Computed values

## ordered HgS0.5Se0.5 (No. 122), (110) surface, thickness t = 6.4 Å
GGA-PBEsol results
VBM depth below vacuum: 5.39 eV

## HgS3Zn2 (No. 4), (110) surface, thickness t = 7.6 Å
r²SCAN results
VBM depth below vacuum: 6.26 eV

## Cd2Hg2S5Zn (No. 119), (100) surface, thickness t = 4.0 Å
HSEsol results
VBM depth below vacuum: 6.31 eV

## Bi2S3Sb2Te3, sheet
GGA-PBEsol results
VBM depth below vacuum: 5.08 eV

## InSbSe (No. 6), sheet, 1L nanosheet
PBEsol+D3 results
remark: doubtful
VBM depth below vacuum: 5.19 eV

## BiSbSc2Te6 (No. 6), sheet, 1L nanosheet
DFT-LDA results
remark: doubtful
VBM depth below vacuum: 4.90 eV

## MgBi2O6 (P42/mnm), (001) surface, 4.9 Å film
LAK results
VBM depth below vacuum: 6.97 eV

## AgCl (P42/mnm), (100) surface, 7.1 Å film
HSE results
VBM depth below vacuum: 6.88 eV
measured: AgCl (Fm-3m): ionisation energy 6 eV (photoemission threshold)

## GaHgSbTe (No. 160), (11-20) surface, thickness t = 4.4 Å
DFT-LDA results
VBM depth below vacuum: 5.28 eV

## Ag3PSe4 (No. 31), (100) surface, thickness t = 3.9 Å
HLE17 results
VBM depth below vacuum: 6.48 eV

## SeSi2 (No. 63), sheet, 1L nanosheet
r2SCAN+rVV10 results
VBM depth below vacuum: 4.91 eV

## Mg2Zn3S4Se (Cm), (010) surface, 3.9 Å film
HISS+SOC results
VBM depth below vacuum: 7.35 eV

## Hf3S2Se6Ti (No. 5), sheet, layer count 2
rev-vdW-DF2 results
remark: doubtful: the cells may differ in a second way, such as a distortion that only some of them made, so their differences needn't come from the stated change
VBM depth below vacuum: 5.77 eV

## arsenopyrite-type AsFeTe, (100) surface, thickness t = 11.2 Å
WC results
VBM depth below vacuum: 4.72 eV

## PtS2Se2Sn, sheet
HSE results
remark: doubtful
VBM depth below vacuum: 6.01 eV

## SnZnGe2O6 (C2/c), (010) surface, 10.2 Å film
GGA-PBEsol results
VBM depth below vacuum: 6.17 eV

## Ca2CdI6 (No. 12), sheet, layer count 2
HISS results
VBM depth below vacuum: 7.61 eV

## I6Li2Pd (No. 162), sheet, 1L nanosheet
HSE06+D3 results
VBM depth below vacuum: 6.66 eV

## Br2Li4O (No. 139), (100) surface, thickness t = 9.7 Å
r2SCAN+D3(BJ)-ATM results
VBM depth below vacuum: 5.89 eV

## CFLaN2 (No. 63), (100) surface, thickness t = 5.8 Å
optPBE-vdW results
VBM depth below vacuum: 4.97 eV

## Mg2Pb3S4Se (R-3m), (11-20) surface, 4.0 Å film
HSEsol results
VBM depth below vacuum: 5.84 eV

## Pt3S8Sn, neutral antisite tin on the platinum sublattice (Sn_Pt) (site 1 of 2) in a sheet, 36-atom host supercell
r²SCAN results
VBM depth below vacuum: 6.55 eV

## ordered Hg0.5Zn0.5Se (No. 8), (010) surface, thickness t = 6.2 Å
GGA-PBEsol results
VBM depth below vacuum: 5.48 eV

## As2O3 (No. 5), sheet, layer count 4
DFT-LDA results
VBM depth below vacuum: 6.03 eV